Computed values

## (101) face of α-cristobalite SiO2 carrying 4.9 Si-CH3 per nm², etch step (*O)3Si(CH3) + HF(g) + NH3(g) → (*O)3SiF + CH4(g) + NH3(g) (HF replacing CH3, with NH3 as the proton's relay), 1.63 nm² slab model
transition-state theory on HSE06-D3(BJ)//r²SCAN+rVV10 with a CCSD(T) cluster correction results
remark: r2SCAN+rVV10 missed its lab check on barriers
log10 of the forward rate constant (s⁻¹) at 25 °C, starting from the adsorbed reactant: -16.6
log10 of the forward rate constant (s⁻¹) at 250 °C, starting from the adsorbed reactant: -4.4
log10 of the forward rate constant (s⁻¹) at 600 °C, starting from the adsorbed reactant: 2.1